First-principles data

ThCaK₂F₈ (I4̄m2, No. 119) by r²SCAN => ab-plane hole mass 8.5 m0, hole effective mass along [001] 3.4 m0
NbAsPCl₁₃ (Cmc2₁, No. 36) by r2SCAN+rVV10 => effective hole mass parallel to b 3.8 m0, hole effective mass along [100] 7.1 m0, hole effective mass along [001] 13 m0
Bi₂RaF₈ (C2/m, No. 12) by r²SCAN => hole eff. mass (13° from c) 1.0 m0, hole effective mass at 13° from the normal to the bc plane 2.2 m0, effective hole mass parallel to b 2.9 m0
IrCs₂O₂Cl₄ (I4/mmm, No. 139) by r2SCAN+rVV10 => ab-plane hole mass 20 m0, hole effective mass along [001] 36 m0
PtNa₂H₈ (C2/m, No. 12) by r²SCAN => effective hole mass parallel to b 0.88 m0, hole mass 8° off [101̄] 1.1 m0, hole mass 26° off [101] 6.5 m0
NaLi5F6 (C2/m) by r²SCAN => hole eff. mass (4° from c) 4.4 m0, hole effective mass at 4° from the normal to the bc plane 4.5 m0, effective hole mass parallel to b 4.8 m0
Mg14NiMnO16 (Pmmm) by r2SCAN+U => hole effective mass along [100] 1.1 m0, effective hole mass parallel to b 5.3 m0, hole effective mass along [001] 42 m0
SbI₂F₆ (P1̄, No. 2) by r2SCAN+rVV10 => hole effective mass at 2° from the a axis 1.0 m0, effective hole mass along a direction 12 degrees from the crystallographic b axis 4.1 m0, m_h* (5° from c*) 14 m0